- MgGaAlO₄ (1 1 0) surface (Imma, orthorhombic): r²SCAN surface energy per unit area 1.47 J/m2
- TaNi5PdTe2 (C2/m), (100) surface, no spin: r²SCAN surface energy per unit area 0.27 J/m2
- MgBeSn₂P₄ (1 0 2) surface (I4̄, tetragonal): r²SCAN surface energy per unit area 0.89 J/m2
- HfTe (1 1 6) surface (I4₁md, tetragonal): r2SCAN+rVV10 surface energy per unit area 1.32 J/m2
- Li₂Sc₆Sb₃Se₆ (0001) surface (P3̄1m, trigonal): GGA-PBEsol surface energy per unit area 0.23 J/m2
- ZrGa₃ (1 1 1) surface (Pm3̄m, cubic): r²SCAN surface energy per unit area 0.65 J/m2
- Ni9As8 (Fm-3m), (310) surface, no spin: GGA-PBEsol surface energy per unit area 0.97 J/m2
- AgI (1 0 2) surface (P4/nmm, tetragonal): r2SCAN+rVV10 (remark: perhaps lowered by a distortion) surface energy per unit area 0.25 J/m2
- zincblende MgTe (3 3 1) surface: r2SCAN+rVV10 (remark: may be polar) surface energy per unit area 0.65 J/m2
- TiGe2O6 (P42/mnm), (100) surface: r²SCAN surface energy per unit area 1.04 J/m2
- Lu₂NiAl (3 1 1) surface (Fm3̄m, cubic): r²SCAN surface energy per unit area 1.34 J/m2
- Ba₃Th₂Ge₃ (101̄0) surface (P6₃/mcm, hexagonal): r2SCAN+rVV10 surface energy per unit area 0.42 J/m2
- Hf₂RuPdAs₂ (0 0 1) surface (I4̄2d, tetragonal): r²SCAN (remark: may be polar) surface energy per unit area 1.81 J/m2
- ordered SnSe₀.₅S₀.₅ (112̄0) surface (R3m, rhombohedral): r2SCAN+rVV10 (remark: perhaps lowered by a distortion) surface energy per unit area 0.32 J/m2
- ZrFe₄Si₂ (2 0 1) surface (Pnnm, orthorhombic): r²SCAN surface energy per unit area 2.27 J/m2
- ScNb₂Tc₂ (1 1 0) surface (I4/mmm, tetragonal): r²SCAN surface energy per unit area 2.33 J/m2
- NaNbO2 (P63/mmc), (10-10) surface: r²SCAN surface energy per unit area 1.62 J/m2
- Sr₂MgSe₂F₂ (1 1 2) surface (I4/mmm, tetragonal): r²SCAN (remark: perhaps lowered by a distortion) surface energy per unit area 0.41 J/m2
- Na₂CeO₃ (1 3 1) surface (C2/m, monoclinic): r²SCAN surface energy per unit area 0.61 J/m2
- LaCu16Hg7AlSi7Te32 (P-42m), (110) surface: r²SCAN (remark: may be polar) surface energy per unit area 0.36 J/m2
- Ba₂Gd₂O₅ (1 1 0) surface (P4mm, tetragonal): r2SCAN+rVV10 surface energy per unit area 0.81 J/m2
- V₃Tc₂ (1 1 8) surface (I4/mmm, tetragonal): r²SCAN surface energy per unit area 3.43 J/m2
- Ba₂PdH₄ (0 1 1) surface (P1, triclinic): r2SCAN+rVV10 (remark: may be polar) surface energy per unit area 0.68 J/m2
- Sr₉O₆N₂ (21̄1̄1) surface (P3̄1m, trigonal): r²SCAN (remark: may be polar) surface energy per unit area 0.74 J/m2